## reaction Al(iPr-amd)I* → AlI* + iPr-amd* on Al-terminated NiAl(100), iPr-amd: N,N'-diisopropylacetamidinate
optB88-vdW//rev-vdW-DF2 results
remark: the same calculation in rev-vdW-DF2 missed its lab check; DFT didn't follow the whole path
activation barrier from the adsorbed reactant: 0.97 eV

## reaction RuO4* → RuO3* + O* on Ru/Si-terminated CsCl-type RuSi(110) precovered with 12.3 O per nm², slab area 0.97 × 10⁻¹⁴ cm² per cell
RPBE//rev-vdW-DF2 results
remark: the layer has a lower arrangement that the search missed; the barrier may be too high, as the path starts above the reactants' lowest state; the surface itself rearranges; the layer rearranges into a higher form than its reference, and a lower one may exist; the search may have missed a lower arrangement of the layer; may include a further rebuilding of the surface; any barrier to entering the layer is left out; an earlier saddle may be higher
energy of the transition state relative to the gas-phase reactant: -1.41 eV